thiophene adsorbed on bare Cu(111), associative (non-dissociative) adsorption at 1.14 nm⁻² | rev-vdW-DF2 | min. d(S–Cu), adsorbate S to surface Cu 2.50 angstrom